Simulation summary

compound  functional  result
Ga dopant occupying the Ge position surrounded by 4 Ti and 2 Si within amorphous Ti0.33(Si,Ge)0.67 in contact with Si0.5Ge0.5 (site 3 of sample 3)  PET-MAD (a learned potential, unrelaxed)  impurity segregation energy from the bulk 0.275 eV
indium impurity occupying silicon site 1 in plane 3, surrounded by 4 Si, at an amorphous Ti0.62Si0.38 contact on silicon (sample 1)  r²SCAN (VASP, relaxed, spin orbit: False)  impurity segregation energy from the bulk -0.464 eV; change in electron barrier height (ΔΦB,n) 0.281 eV; excess volume introduced by the dopant 6.50 Å^3
sulfur dopant replacing germanium at film site 1, next to 3 Ge and 1 Si atoms, in sample 17 of an amorphous Ti0.50(Si,Ge)0.50 contact to Si0.5Ge0.5  r²SCAN (VASP, relaxed)  impurity segregation energy from the bulk -1.64 eV; change in electron barrier height (ΔΦB,n) -0.340 eV; excess volume introduced by the dopant 13.8 Å^3
As_Si defect coordinated to 1 Ge and 3 Si at site 1 in plane 4 of Si0.5Ge0.5/a-Ti0.50(Si,Ge)0.50 junction sample 2  HSE06+SOC  impurity segregation energy from the bulk -0.401 eV; change in electron barrier height (ΔΦB,n) -0.517 eV
substitutional Ga on Si site 4 (1 Ti and 4 Si neighbors) in layer 2 of the a-Ti0.50Si0.50/Si interface (sample 15)  r²SCAN (our DFT code, on VASP's structure)  impurity segregation energy from the bulk -0.874 eV; change in electron barrier height (ΔΦB,n) 0.154 eV
Se-doped a-Ti0.50(Si,Ge)0.50/Si0.5Ge0.5 contact (wide sample 4, dopant on Si site 1 in plane 3, coordination: 2 Ge + 2 Si)  r²SCAN (VASP, relaxed)  impurity segregation energy from the bulk -0.899 eV; change in electron barrier height (ΔΦB,n) -0.0745 eV; excess volume introduced by the dopant 5.69 Å^3
Se for Si in plane 2 (site 2, with 2 Ti and 3 Si as neighbours) at a contact of amorphous Ti0.50Si0.50 on Si, sample 14  HSE06+SOC  impurity segregation energy from the bulk -2.03 eV; change in electron barrier height (ΔΦB,n) 0.248 eV
arsenic impurity occupying silicon site 1 in plane 4, surrounded by 4 Si, at an amorphous Ti0.50Si0.50 contact on silicon (sample 6)  r²SCAN (VASP, unrelaxed)  impurity segregation energy from the bulk -0.269 eV; change in electron barrier height (ΔΦB,n) -0.643 eV
Sb for Si in the film (site 6, with 4 Ti and 2 Si as neighbours) at a contact of amorphous Ti0.50(Si,Ge)0.50 on Si0.5Ge0.5, wide sample 10  r²SCAN (VASP, relaxed, spin orbit: False)  impurity segregation energy from the bulk -0.994 eV; change in electron barrier height (ΔΦB,n) 0.000911 eV; excess volume introduced by the dopant 6.37 Å^3
boron impurity occupying silicon site 1 in plane 3, surrounded by 4 Si, at an amorphous Ti0.50Si0.50 contact on silicon (sample 16)  r²SCAN (our DFT code, unrelaxed)  impurity segregation energy from the bulk -0.48 eV; change in electron barrier height (ΔΦB,n) 0.374 eV
substitutional Sb on Si site 1 (1 Ti and 4 Si neighbors) in layer 1 of the a-Ti0.50Si0.50/Si interface (sample 27)  PET-MAD (a learned potential, unrelaxed)  impurity segregation energy from the bulk -0.0399 eV
Sn for Si in the film (site 4, with 4 Ti and 2 Si as neighbours) at a contact of amorphous Ti0.50Si0.50 on Si, sample 19  r²SCAN (VASP, relaxed, spin orbit: False)  impurity segregation energy from the bulk 0.319 eV; change in electron barrier height (ΔΦB,n) 0.116 eV; excess volume introduced by the dopant 13.0 Å^3